First-principles data

CaSc$_{2}$Te$_{4}$ [Imma] | r2SCAN+rVV10 shifted to the HSE06 gap | refractive index n along [100] at λ = 589 nm 3.85 | refractive index along the b axis at 589 nm 3.71 | refractive index along the c axis at 589 nm 4.04